{"formula": "RhTaV", "sg": "P4mm, #99", "xc": "r2SCAN", "volume-normalized absorption cross section of a small nanosphere in water (400–700 nm) [μm²/μm³]": 10, "volume-normalized absorption cross section of a small nanosphere in water (700–1350 nm) [μm²/μm³]": 3.4}
{"formula": "CEu2I3LiN2", "sg": "Fd-3m, #227", "xc": "r2SCAN", "11 component of the elastic stiffness tensor in Voigt notation [GPa]": 66.9, "12 component of the elastic stiffness tensor in Voigt notation [GPa]": 23.3, "44 component of the elastic stiffness tensor in Voigt notation [GPa]": 14.4}
{"formula": "AuCa3In2", "sg": "P4/mmm, #123", "xc": "r2SCAN", "avg. Bader vol. (Ca) [Å3]": 15.0, "avg. Bader vol. (Au) [Å3]": 35.9, "avg. Bader vol. (In) [Å3]": 39.5}
{"formula": "IrLaTa", "sg": "P4/nmm, #129", "xc": "r2SCAN", "absorptive part of the interband relative permittivity at 3 eV": 15, "absorptive part of the interband relative permittivity at 5 eV": 12}